Simulation summary

formula  space group  theory  remark  magnetic moment per atom [Bohr magnetons per atom]
Rb5W2ReO12  P2_1/m  DFT-r2SCAN  -  0.0
SrDyAlO4  I4mm  DFT-r2SCAN  4f moments left out  0.0
AgAlWO5  Cc  DFT-r2SCAN  -  0.0
PbFCl-type BaIF  -  rev-vdW-DF2  -  0.0
Na2AlF5  P4/mmm  r²SCAN+rVV10  -  0.0
Tl2Hg3Se4  C2/c  r²SCAN+rVV10  -  0.0
Tm2NiPd3Pb2  Pn-3m  DFT-PBEsol  4f moments left out  0.0
HgTlBi  P3m1  DFT-PBEsol  -  0.0